Calculated properties

compound  space group  case  method  remark  result
PdO2F  C2221  +3% biaxial strain in the (010) plane  OFR2  -  DOS within ~0.2 eV of E_F 0.514 states/eV per atom
intermetallic Ti4MoCu3  P4/mmm, #123  -0.8% uniaxial strain parallel to [100]  DFT-PBEsol  -  DOS within ~0.2 eV of E_F 1.016 states/eV per atom; spin polarization P close to the Fermi level -1.79 %; largest single-site spin moment (m_max) 0.558 μB; energy difference ΔE with respect to the unstrained lattice 0.349 meV/atom; σ_uniaxial (tensile > 0) -0.777 GPa
CsCl-type CoSi  Pm-3m  -4.5% biaxial strain in the (001) plane  DFT-PBEsol  -  DOS within ~0.2 eV of E_F 0.573 states/eV per atom; average electron speed at the Fermi level 3.673 10⁵ m/s; spin polarization P close to the Fermi level 20.01 %; largest single-site spin moment (m_max) 0.366 μB; energy difference ΔE with respect to the unstrained lattice -2.698 meV/atom; average in-plane stress (tensile positive) -1.708 GPa
TiMnTe4  P-3m1  -  BEEF-vdW  -  DOS within ~0.2 eV of E_F 0.628 states/eV per atom; spin polarization P close to the Fermi level 14.59 %; largest single-site spin moment (m_max) 3.169 μB; MAE per atom (> 0 for easy axis) 0.318 meV/atom; uniaxial magnetocrystalline anisotropy constant K_u (positive for easy axis) 1.810 MJ/m³; element-resolved orbital moment for the most magnetic element 0.076 μB
ScPdLiAl  F-43m  on the lattice of ScNiLiAl  MS2  -  DOS within ~0.2 eV of E_F 0.729 states/eV per atom; average electron speed at the Fermi level 3.284 10⁵ m/s
intermetallic Y4Ir3Au  P4/mmm, #123  +1% uniaxial strain parallel to [100]  DFT (r2SCAN)  doubtful  DOS within ~0.2 eV of E_F 0.419 states/eV per atom
intermetallic Ni4AgSn  C2/m, #12  -  DFT-PBEsol  doubtful: the average over energy may be far from the value at the Fermi level itself, and can even change the other way  DOS within ~0.2 eV of E_F 0.914 states/eV per atom
Mo2In2C (molybdenum indium carbide)  P6_3/mmc, #194  under biaxial strain of +2% in the (0001) plane, other dimensions fixed  DFT (r2SCAN)  -  DOS within ~0.2 eV of E_F 0.530 states/eV per atom; energy difference ΔE with respect to the unstrained lattice 12.64 meV/atom; average in-plane stress (tensile positive) 5.876 GPa
intermetallic CoCu6  R-3, #148  -  optB88-vdW  -  DOS within ~0.2 eV of E_F 0.708 states/eV per atom; spin polarization P close to the Fermi level -54.11 %; largest single-site spin moment (m_max) 1.302 μB
La2NiLiSi4  Amm2  -  DFT-PBEsol  -  DOS within ~0.2 eV of E_F 0.288 states/eV per atom
intermetallic Ta3Ag  Cmmm, #65  at a pressure of 8 GPa  hybrid DFT (HSE06)  -  DOS within ~0.2 eV of E_F 0.580 states/eV per atom; average electron speed at the Fermi level 4.988 10⁵ m/s
zincblende CoN  -  -  DFT (LDA)  -  DOS within ~0.2 eV of E_F 0.716 states/eV per atom; average electron speed at the Fermi level 5.012 10⁵ m/s